Simulation summary

* diamond (C), Nb_{C}, charge 0, spin 1/2, about D2d symmetry, nucleus: Nb with 12 C at 1.89 to 2.59 Å, part of the defect and with the most spin: r2SCAN on HSE06 geometries (remark: transition-metal guests' couplings missed their lab check; much of the isotropic part may be the PAW potential's error; the PAW potential put a test molecule's isotropic part far off; the orbital term is left out, and may be large; in a test radical the isotropic part was over 25% off the all-electron value) isotropic hyperfine parameter a(⁹³Nb) -155 MHz
* monoclinic ZrO2, Nb_{Zr}-H_{i} pair, charge -1, spin 1/2, about C1 symmetry, nucleus: Nb with 1 H at 1.77 Å and 7 O at 2.08 to 2.34 Å, part of the defect and with the most spin: DD-PBE0 on HSE06 geometries (remark: transition-metal guests' couplings missed their lab check; much of the isotropic part may be the PAW potential's error; the PAW potential put a test molecule's isotropic part far off; the orbital term is left out, and may be large) isotropic hyperfine parameter a(⁹³Nb) -291 MHz